Compound & Case & Theory & Remark & Core-level O 1s binding energy (from the vacuum level of the adsorbate-free surface, calibrated to one measured line) [eV] & Core-level O 1s binding-energy shift (relative to the substrate's own line) [eV] \\
\hline
silanol-terminated SiO$_{2}$ (α-cristobalite, (101) face) with 4.9 single ≡Si–OH sites per nm² & O atom (in C6H15HfO3; bonded to H and Hf; accepting an H bond from O) of the adsorbed product of the step O-Hf(OiPr)3* + H2O → O-Hf(OH)(OiPr)2* + iPrOH (earlier: Hf(OiPr)4 monomer binds at O-H and loses OiPr as iPrOH), at a coverage of 0.61/nm² & PBEsol ΔSCF on r²SCAN+rVV10 geometries & its lab check passed, but had no case like this; the product may have lower forms & 537.64 & -0.31 \\
hydroxyl-covered monoclinic HfO$_{2}$($\bar{1}$11) with OH densities of 2.3 nm⁻² (terminal) and 2.3 nm⁻² (bridging) & surface O atom (bonded to H and Hf, and to Ta of the adsorbate; 0.1 Å above the adsorbate-free surface's top heavy atom) beside intact adsorbed Ta(NMe2)5, at a coverage of 0.76/nm² & PBEsol ΔSCF on r²SCAN+rVV10 geometries & its lab check passed, but had no case like this; at best metastable, as a reacted form is lower & 535.92 & 0.57 \\